Calculated properties

Ca3Tl (No. 225) / r²SCAN / ρ_calc 4.13 g/cm³ / signed distance to the hull of all other phases (positive above) 150 meV/atom / atomisation energy per atom 2.29 eV per atom / DOS at E_F 0.79 per eV per atom
ordered Mg0.75Cd0.25 (No. 139) / r²SCAN / ρ_calc 3.55 g/cm³ / signed distance to the hull of all other phases (positive above) 30 meV/atom / atomisation energy per atom 1.60 eV per atom / DOS at E_F 0.36 per eV per atom
KScH3 (No. 221) / r²SCAN / ρ_calc 2.07 g/cm³ / signed distance to the hull of all other phases (positive above) 220 meV/atom / atomisation energy per atom 2.72 eV per atom / DOS at E_F 0.41 per eV per atom
B11 TiAg / GGA-PBEsol / ρ_calc 7.79 g/cm³ / DOS at E_F 0.37 per eV per atom
Cs3NbF8 (No. 121) / r²SCAN / ρ_calc 4.61 g/cm³ / signed distance to the hull of all other phases (positive above) 27 meV/atom / atomisation energy per atom 4.56 eV per atom
LiCdSn4 (No. 123) / r²SCAN / ρ_calc 6.68 g/cm³ / atomisation energy per atom 2.56 eV per atom / DOS at E_F 0.458 per eV per atom
RbGeCl3 (No. 161) / r²SCAN / ρ_calc 2.81 g/cm³ / atomisation energy per atom 3.19 eV per atom
ZnGeCl (No. 164) / r2SCAN+rVV10 / ρ_calc 4.16 g/cm³ / atomisation energy per atom 2.96 eV per atom